LDA predicts that the antipolar Pbca phase of Hf0.5Zr0.5O2 with 3.12% cation-site Y and 1.56% anion-site F substitution (stress-free, one quasi-random Zr16Hf15YO63F cell) (remark: not checked against measurements) has a computed band gap (counting any defect levels) of 3.99 eV.
LAK on r²SCAN geometries predicts that 3C-SiC (F-43m) containing 3.0×10²¹ cm⁻³ of substitutional Mg_C (6.25% of the C sublattice) (periodic array of neutral dopants, at the undoped r2SCAN lattice, site symmetry 3m, no spin-orbit coupling) (remark: not checked against measurements; another form is close in energy, and other methods may prefer it) has a shift of the valence band edge on doping (aligned at the host's cores) of -0.311 eV, a spectral weight kept by the valence band edge of 63 % and a share of the valence band edge on Mg of 0.5 %.
RPBE-D3//r²SCAN+rVV10 gives SrO-terminated tetragonal SrTiO3(001), hydroxylated with 3.3 two-Sr-bridging OH and 3.3 lattice OH per nm², with WF6 adsorbed (coverage 0.83 per nm², intact) (remark: not checked against measurements; the real surface's reconstruction is left out; the surface is metastable, as it has a lower form; a bond of the surface opens) an adsorption energy (negative if bound) of -2.37 eV.
LAK on r²SCAN geometries predicts that an O atom (bonded to 2 Ga and 2 Zn; 3.69 Å from the defect) at an O vacancy (charge 0; the missing O was bonded to 4 Zn; nearest metals Zn at 1.6 Å, Zn at 1.7 Å, Zn at 1.8 Å, Zn at 1.8 Å and Ga at 3.5 Å) in amorphous 1:1:4 indium-gallium-zinc oxide (remark: such values missed their lab check; a learned potential made the glass) has a quadrupole coupling C_Q of ¹⁷O of 1.70 MHz.
HISS predicts that the H interstitial near the SiO2/4H-SiC(11-20) interface (1.5 Å into the 4H-SiC from interface 1, bonded to 1 C + 1 Si at charge +1, bonded to 2 Si at charge -1, Fermi level at the VBM of 4H-SiC, against H2 molecules) (remark: one site in one model; not checked against measurements) has a formation energy (charge +1) of -0.24 eV, a formation energy (charge 0) of 2.15 eV and a formation energy (charge -1) of 4.47 eV.
r²SCAN+rVV10//rev-vdW-DF2 gives the elementary step H2O2* → 2 OH* on an Rh(111) slab with 1.9 EtCp/nm² precoverage (1.57 nm² cell) (remark: the same calculation in rev-vdW-DF2 missed its lab check on clean surfaces' barriers; the slab's lower magnetic state isn't used; the clean surface's cell may differ in width; the clean surface's value is doubtful; the top lies below the separated reactants or products) an energy of the transition state less that on the clean surface, both relative to the gas of -0.03 eV.
r²SCAN+rVV10 gives an unsupported ultrathin film of rutile-phase TiO2 (P42/mnm) consisting of 6 cation planes parallel to (110) (2×1 cell, bare, doped with 1 Si for Ti per 38 Å² cell, dopants in the middle layers) (remark: not checked against measurements) a solution energy (taking up α-cristobalite and giving off rutile TiO2) of 1.059 eV per Si and a magnitude of the change on doping in the vacuum-level step of 0.17 eV.
r²SCAN predicts that an O atom (bonded to 4 Zn; 3.01 Å from the defect) at an O vacancy holding one H (charge +1; as H on metal; the missing O was bonded to 1 In and 3 Zn; nearest metals Zn at 1.8 Å, In at 2.1 Å, Zn at 2.5 Å, Zn at 2.6 Å and Zn at 2.9 Å) in amorphous In-Zn oxide (In:Zn = 1:3) (remark: such values missed their lab check; a learned potential made the glass) has a quadrupole coupling C_Q of ¹⁷O of -1.79 MHz and a field-gradient asymmetry η of 0.89.
r²SCAN+rVV10 predicts that the band of the bend of OH bonded to Si (mixed with the Si-O stretch of OH bonded to Si; motion of the slab's own bonds; 3 modes per cell) at the reacting site after the step Ga-O-H* + HfCl4 → Ga-O-HfCl3* + HCl (earlier: GaMe3 binds at O-H and loses Me as CH4, then H2O replaces the grafted group's Me with OH, releasing CH4 (twice)) on α-cristobalite SiO2(101) with 4.9 single silanols per nm² (1.6 nm² cell) (remark: such values missed their lab check in r2SCAN+rVV10; the product may have lower forms) has a harmonic wavenumber (intensity-weighted mean) of 881 cm-1.
B3LYP-D4/C-PCM predicts that the second transition state in the aqueous oxidation of the Ge-Ge bond of Ge(OH)3-GeH3 (a cluster model of germanium) by H2O2 with NH3 (3 further explicit waters, etchant at 1 mol/L, its parts already together, multistep oxidation; at this point: Ge-O forms, Ge-Ge breaks, O-O breaks and 2 H transfers) has a Ge-Ge distance (bond to the leaving group) of 2.605 Å and a magnitude of the imaginary frequency of 509 cm-1.
HSE predicts that Ir at an interstitial site in beta-Si3N4 [#176] (charge -2, spin 1/2, about C3h symmetry, nucleus: N with 3 Si at 1.73 to 1.75 Å, 5.42 Å from the atom with the most spin, mean of 6 alike) (remark: this charge is never the stable one) has an isotropic ¹⁴N hyperfine coupling a of 0.81 MHz, an axial ¹⁴N hyperfine coupling b (A∥ = a + 2b) of 0.10 MHz, a quadrupole coupling eQVzz/h of ¹⁴N of -2.45 MHz, a field-gradient asymmetry η of 0.08, a net spin on the atom (in its Voronoi cell) of 0.002 electrons and a net p spin on the atom (in its PAW sphere) of 0.001 electrons.
GGA-PBEsol gives a single Mn adatom on Ir(111) under 1.5% of biaxial tension (remark: not checked against measurements) a hopping diffusion barrier in the easiest direction of 0.238 eV.
LDA predicts that B1-phase Zn0.67Mg0.33O with Ce occupying 2.08% of the cation sites and 2.08% of the cation sites vacant for charge compensation (stress-free, one quasi-random Zn30Mg16CeO48 cell) (remark: the same calculation in r2SCAN+rVV10 missed its lab check) has an energy relative to the wurtzite phase of 25.6 meV per formula unit.
r²SCAN+rVV10 predicts that a free-standing (001) film of 6 cation layers cut from monoclinic (P21/c) Hf0.5Zr0.5O2 (Hf and Zr in alternate planes, 2×1 cell, bare, doped with 2 Ga for Hf and 1 O vacancy per 53 Å² cell, dopants in the outermost cation layer at the face with the lower vacuum level before doping) (remark: not checked against measurements) has a mean change on doping in the bond vectors of cation layer 1 (counted from the face with the higher vacuum level before doping) of 0.01 Å, a mean change on doping in the bond vectors of cation layer 2 (counted from the face with the higher vacuum level before doping) of 0.02 Å, a mean change on doping in the bond vectors of cation layer 3 (counted from the face with the higher vacuum level before doping) of 0.03 Å, a mean change on doping in the bond vectors of cation layer 4 (counted from the face with the higher vacuum level before doping) of 0.08 Å, a mean change on doping in the bond vectors of cation layer 5 (counted from the face with the higher vacuum level before doping) of 0.28 Å and a mean change on doping in the bond vectors of cation layer 6 (counted from the face with the higher vacuum level before doping) of 0.64 Å.
HSE gives a Ge dangling bond (backed by three O) with Al in place of the Ge near the interface of GeO2 on Ge(001) (3.6 Å into the amorphous GeO2 from interface 2) (remark: one site in one model; a nearby site is lower; a lower state of another sort isn't counted; includes a wider rearrangement of the stack; a hybrid's energy for a metal is a doubtful reference; not checked against measurements) a passivation reaction energy (negative if exothermic) exchanging atoms with fcc Al and Ge (Fermi level at mid-gap of Ge) of -4.27 eV.
rev-vdW-DF2 predicts that Ru(dmbd)(CO)3 adsorbed on Al-terminated RuAl(100) precovered with 1.2 dmbd per nm² (1.61 nm² cell, dmbd: 2,3-dimethylbutadiene) has a shortest bond from adsorbate Ru to surface Al of 2.82 Å, a shortest bond from adsorbate O to surface Al of 1.94 Å, a longest Ru-C bond length within the adsorbate of 2.29 Å, a longest C-C bond length within the adsorbate of 1.52 Å and a longest C-O bond length within the adsorbate of 1.23 Å.